Simulation summary

Compound	Space group	Theory	Calculated minimum direct band gap [eV]
YGaMoO6	P21/c	r2SCAN+rVV10	3.50
Zn2Ga2O5	C2221	r2SCAN meta-GGA	1.23